Calculated properties

Task: estimate the HSE result for neutral antisite C on the Ge sublattice (site 4 of 4) in ordered Sn0.5Ge3.5C in No. 119 (50-atom cell).
Answer: DOS near EF (about ±0.4 eV) 0.166 states/eV per atom

Q: What does LDA give for a Ta substitutional on Nb (site 1 of 3) in ordered NbS0.5Se1.5 in No. 187 (1 in 12)?
A: The DOS near EF (about ±0.4 eV) is 0.742 states/eV per atom.

Q: What does HSE give for neutral antisite B on the Pd sublattice (13-fold site) in Pd8YCaB2 in No. 162 (36-atom cell)?
A: The DOS near EF (about ±0.4 eV) is 0.251 states/eV per atom.

Task: estimate the r²SCAN+rVV10 result for an O substitutional on N (site 4 of 5) in Hf8CN5 in No. 1 (1 in 10).
Answer: DOS near EF (about ±0.4 eV) 0.430 states/eV per atom

Task: estimate the r²SCAN+rVV10 result for Zr3CoPtNiAl3 in P3.
Answer: DOS near EF (about ±0.4 eV) 0.429 states/eV per atom

Q: What does mBEEF give for a Si substitutional on C (next to 6 V) in V3Nb2Ta2C7 in No. 166 (14.3% Si)?
A: The DOS near EF (about ±0.4 eV) is 0.553 states/eV per atom.

Task: estimate the AM05 result for a Fe substitutional on Nb in Nb3S4 in No. 176 (1 in 12).
Answer: DOS near EF (about ±0.4 eV) 0.438 states/eV per atom, spin polarization ratio near the Fermi energy -3.15 %, total spin moment ms of the cell 2.452 μB and largest local spin magnetic moment μ_spin 2.531 μB

Q: What does HSE give for TiHf5C6 in No. 164?
A: The DOS near EF (about ±0.4 eV) is 0.102 states/eV per atom.

Q: What does vdW-DF2 give for a S substitutional on P in ZnPd5P in No. 123 (1 in 4)?
A: The DOS near EF (about ±0.4 eV) is 0.394 states/eV per atom.

Task: estimate the HISS+SOC result for barium disilicide in No. 191.
Answer: DOS near EF (about ±0.4 eV) 0.405 states/eV per atom

Q: What does GGA-PBEsol give for Cu substituting for Co in BaGd2CoO5 in Immm (1 in 4)?
A: The DOS near EF (about ±0.4 eV) is 0.192 states/eV per atom, the spin polarization ratio near the Fermi energy is -44.73 %, the total spin moment ms of the cell is 62.27 μB and the largest local spin magnetic moment μ_spin is 6.851 μB.

Q: What does LDA give for a neutral La-on-Al antisite (site 2 of 4) in LaCu4Al8 in Immm (26-atom cell)?
A: The DOS near EF (about ±0.4 eV) is 0.353 states/eV per atom.

Task: estimate the GGA-PBEsol result for neutral antisite Zn on the Pd sublattice (13-fold site) in Zn4AgPd5 in No. 123 (40-atom cell).
Answer: DOS near EF (about ±0.4 eV) 0.264 states/eV per atom

Q: What does HSE give for a Hg substitutional on Ag in AgPtF4 in No. 69 (1 in 4) (remark: doubtful: it relaxed to a cell whose proportions differ from the given one's by over 8%)?
A: The DOS near EF (about ±0.4 eV) is 0.230 states/eV per atom.

Task: estimate the r²SCAN+rVV10 result for Mg12InSn3 in P4/mmm.
Answer: DOS near EF (about ±0.4 eV) 0.324 states/eV per atom

Task: estimate the LDA (VWN) result for triiron silicide in No. 225.
Answer: DOS near EF (about ±0.4 eV) 1.004 states/eV per atom, spin polarization ratio near the Fermi energy 25.23 % and largest local spin magnetic moment μ_spin 2.403 μB
In experiments on it, the ordered moment is 2.2 μB (DO3, for Fe, B site).

Q: What does SG4 give for Zn3Hf3N in No. 227?
A: The DOS near EF (about ±0.4 eV) is 0.587 states/eV per atom.

Task: estimate the LDA result for a Re substitutional on Mn in Cu4PdMn in No. 216 (1 in 4).
Answer: DOS near EF (about ±0.4 eV) 0.516 states/eV per atom, spin polarization ratio near the Fermi energy -16.31 %, total spin moment ms of the cell 12.7 μB and largest local spin magnetic moment μ_spin 3.714 μB

Task: estimate the SG4 result for a neutral Al-on-Ru antisite (site 2 of 3) in Ta2Ru5Al3 in P-1 (30-atom cell).
Answer: DOS near EF (about ±0.4 eV) 0.332 states/eV per atom

Task: estimate the rev-vdW-DF2 result for a neutral Ir interstitial in IrAl5 in I4/mcm (48-atom cell).
Answer: DOS near EF (about ±0.4 eV) 0.282 states/eV per atom

Task: estimate the r²SCAN result for Sr3CaZn2 in P4/mmm.
Answer: DOS near EF (about ±0.4 eV) 0.824 states/eV per atom

Task: estimate the HSE result for a Zn substitutional on Ga in Sn4GaMg3 in No. 47 (1 in 4) (remark: doubtful).
Answer: DOS near EF (about ±0.4 eV) 0.338 states/eV per atom

Task: estimate the SG4 result for a neutral Ni vacancy defect in Al9Ni2 in No. 14 (44-atom cell).
Answer: DOS near EF (about ±0.4 eV) 0.339 states/eV per atom

Q: What does GGA-PBEsol give for a neutral Ca vacancy defect (8-fold site) in Ag2MgCa3 in No. 123 (24-atom cell)?
A: The DOS near EF (about ±0.4 eV) is 0.713 states/eV per atom.